AlGa5N6 (space group #156)
functional: PET-OMat-S+D3(BJ) (machine-learned potential)
volume: 11 Å³/atom

HfSiC2 (space group R3m)
functional: DFT (PBEsol)
volume: 13 Å³/atom

WMo (space group Cmmm), +1.5% uniaxial strain along [001]
functional: DFT-LDA
calculated electronic band gap: 0.0 eV

HfZrN (space group Cmmm), -2.4% biaxial strain in the (100) plane
functional: DFT (PBE)
volume: 15 Å³/atom

CoFe4 (space group #69)
functional: DFT (PBE)
remark: doubtful
N(E) within ~0.2 eV of E_F: 0.815 states/eV per atom

δ2-molybdenum mononitride, uniaxially strained by -4.5% along [1-100]
functional: PET-OMAD-S (machine-learned potential)
remark: without LO-TO splitting
highest-frequency Γ mode without LO–TO splitting: 652 cm⁻¹

ordered Ta0.2Nb0.8N (space group #187)
functional: DFT (r2SCAN)
a-axis length: 2.950 Å
lattice constant c: 14.40 Å
mass density: 9.526 g/cm3
average nearest-neighbor distance: 2.228 Å

Al6P5As (space group P-4m2), at 4 GPa
functional: PET-OMat-S (machine-learned potential)
volume: 20 Å³/atom